Calculated properties

With r2SCAN+rVV10, we obtain for BaSe2 in C2/c (temperature: 300) a lattice thermal conductivity along c at 300 K by the Boltzmann equation in r2SCAN of 1.04 W/(m K).
Calculations on ScAsSe₃ in Pnma (temperature: 300) with r2SCAN+rVV10 yield a lattice thermal conductivity along c at 300 K by the Boltzmann equation in r2SCAN of 1.59 W/(m K).